With r²SCAN, we obtain for a thin film exposing the (110) face of TiMnIrZn (about 8 Å thick, with Zr for the outermost Ti) a magnetic moment of 0.77 μB per atom.

With BEEF-vdW, we obtain for VSn3SSe7 in #8 a magnetic moment of 0.07 μB per atom.

With PBEsol, we obtain for Ta3MnIr4 in #65 a magnetic moment of 0.13 μB per atom.

With r2SCAN+rVV10, we obtain for a (11-20)-oriented surface of Cs2NaMnH6 in #164 (6.2 Å film) a magnetic moment of 0.20 μB per atom.

Calculations on a (100)-oriented surface of MnFeHfSi2 in #119 (5.5 Å film) with HLE17 yield a magnetic moment of 1.13 μB per atom.

With HISS, we obtain for the (100) surface of Cs4RuO4 in I4/m (4.3 Å film) (remark: not the ground state) a magnetic moment of 0.22 μB per atom.

Calculations on a (11-20)-oriented surface of hexagonal perovskite CsVCl3 (7.2 Å film) with HSE06 (remark: not the ground state) yield a magnetic moment of 0.60 μB per atom.

With BEEF-vdW, we obtain for the (11-20) surface of Co4PdNi in P-6m2 (7.6 Å film) a magnetic moment of 1.32 μB per atom.

Calculations on a (110)-oriented surface of IrCo2Al in #123 (9.2 Å film) with PBEsol yield a magnetic moment of 0.23 μB per atom.

Calculations on TaFePt2 in #139 with PBEsol yield a magnetic moment of 0.55 μB per atom.

Calculations on TiMnRhCo in #216 with AM05 yield a magnetic moment of 1.20 μB per atom.

With r²SCAN, we obtain for a (111)-oriented surface of AuCu3-type TmPt3 (4.7 Å film) a magnetic moment of 0.57 μB per atom.

With sX-LDA, we obtain for CuAl2O4 spinel a magnetic moment of 0.14 μB per atom.

With r²SCAN, we obtain for rhombohedral DyOF a magnetic moment of 1.67 μB per atom.

Calculations on a (100)-oriented surface of Cd4FeOSe4 in #82 (18.1 Å film) with PBEsol yield a magnetic moment of 0.40 μB per atom.

Calculations on a thin film exposing the (111) face of CoPt3 (about 11 Å thick, with Zn for the outermost Co) with r²SCAN yield a magnetic moment of 0.48 μB per atom.

Calculations on a thin film exposing the (110) face of TiFe2Rh (about 8 Å thick, with Os for the outermost Fe) with BLYP yield a magnetic moment of 0.67 μB per atom.

As measured, Fe1.5Ge (alloy, Ni2In type, P63/mmc) has a saturation moment per atom of 0.84 μB. Calculations on Fe3Ge2 in #166 with vdW-DF-cx yield a magnetic moment of 0.97 μB per atom.

With rMS-RPBEl, we obtain for a (110)-oriented surface of VCr2Mn in #216 (6.0 Å film) (remark: doubtful: the run may have ended in a false, metastable or unconverged electronic or spin state) a magnetic moment of 1.46 μB per atom.

Calculations on Mn12Al3Ga in Im-3m with PBEsol yield a magnetic moment of 1.12 μB per atom.

With SCAN, we obtain for Mg2ZnNiO4 in #65 (remark: not the ground state) a magnetic moment of 0.25 μB per atom.

With r²SCAN, we obtain for the (001) surface of Ti5MnIr6 in P2/m (13.2 Å film) (remark: not the ground state) a magnetic moment of 0.33 μB per atom.

With r²SCAN, we obtain for a (110)-oriented surface of K2Pd2CoS4 in #69 (7.9 Å film) a magnetic moment of 0.26 μB per atom.

With HISS, we obtain for a (001)-oriented surface of Ba2CuP2O8 in #12 (6.6 Å film) (remark: not the ground state) a magnetic moment of 0.08 μB per atom.

Calculations on a (110) film of Cs2CrF6 (about 13 Å thick) with HSE06 yield a magnetic moment of 0.22 μB per atom.

Calculations on a (11-20)-oriented surface of Rh3Co4 in #166 (5.2 Å film) with PBEsol yield a magnetic moment of 1.45 μB per atom.

With PBEsol, we obtain for rutile VO2 in #136 a magnetic moment of 0.33 μB per atom.

Calculations on Cs2KMoBr3Cl3 in Fmm2 with optPBE-vdW yield a magnetic moment of 0.30 μB per atom.

Calculations on PdNi2 in #164 with r²SCAN yield a magnetic moment of 0.62 μB per atom.

Calculations on a (10-10)-oriented surface of MoCo5 in #189 (11.3 Å film) with vdW-DF2 yield a magnetic moment of 0.74 μB per atom.

Calculations on Fe2Si in #164 with r²SCAN (remark: doubtful) yield a magnetic moment of 0.67 μB per atom.

Calculations on a (001)-oriented surface of Cr3Co in #63 (8.0 Å film) with BEEF-vdW (remark: doubtful) yield a magnetic moment of 0.57 μB per atom.